Simulation summary

According to r²SCAN with HSE06 band edges, a beryllium vacancy defect in ZnBe2S3 (Fdd2) (on the 8a site, fractional coordinates 0, 0, 0.5) (remark: further charges may be stable) has a transition level above valence band (+2/0) of 0.58 eV, a transition level below conduction band (+2/0) of 3.52 eV, a transition level above valence band (-1/-2) of 1.53 eV and a transition level below conduction band (-1/-2) of 2.57 eV. At the r²SCAN+rVV10 with HSE06 band edges level, the antimony self-interstitial in SrMg2Sb2 (P-3m1) (remark: further charges may be stable) shows a transition level above valence band (0/-1) of 0.89 eV and a transition level below conduction band (0/-1) of 0.61 eV. According to hybrid DFT (HSE06), chlorine substituting for oxygen in Cd2P6O17 (P2_1/c) (atomic position 4e: 0.45, 0.64, 0.58) (remark: By its imaginary polar vibration the perfect crystal would distort at 0 K, and these numbers are for the undistorted form) has a transition level above valence band (+1/-1) of 3.93 eV and a transition level below conduction band (+1/-1) of 2.52 eV. At the r²SCAN with HSE06 band edges level, interstitial Li in orthorhombic-I ZrO2 (Pbca) (remark: further charges may be stable) shows a transition level above valence band (+1/0) of 4.91 eV and a transition level below conduction band (+1/0) of 0.46 eV. According to r²SCAN+rVV10 with HSE06 band edges, an aluminum vacancy defect in defect chalcopyrite CdAl2Te4 (I-4) (crystallographic site 2b, atomic coordinates (0, 0, 0.5)) (remark: further charges may be stable) has a transition level above valence band (+3/+2) of 0.33 eV, a transition level below conduction band (+3/+2) of 2.24 eV, a transition level above valence band (+2/+1) of 0.53 eV, a transition level below conduction band (+2/+1) of 2.05 eV, a transition level above valence band (+1/0) of 0.53 eV and a transition level below conduction band (+1/0) of 2.04 eV. According to PBE0, zinc substituting for tin in tetragonal rutile SnO2 (remark: the host may rearrange around Zn_Sn(+2)) has a transition level above valence band (+2/+1) of 0.40 eV. At the hybrid DFT (HSE06) level, an arsenic vacancy defect in Ti2RhIrAs2 (Pm) (crystallographic site 1b, atomic coordinates (0.12, 0.5, 0.88)) (remark: further charges may be stable) shows a transition level above valence band (+1/0) of 0.64 eV, a transition level below conduction band (+1/0) of 1.08 eV, a transition level above valence band (0/-1) of 0.86 eV, a transition level below conduction band (0/-1) of 0.86 eV, a transition level above valence band (-1/-2) of 0.93 eV and a transition level below conduction band (-1/-2) of 0.80 eV. According to DD-RSH-CAM, zirconium on the magnesium site in MgZrN2 (R-3m) has a transition level above valence band (+2/+1) of 2.22 eV, a transition level below conduction band (+2/+1) of 0.01 eV, a transition level above valence band (+1/0) of 2.23 eV and a transition level below conduction band (+1/0) of 0.00 eV.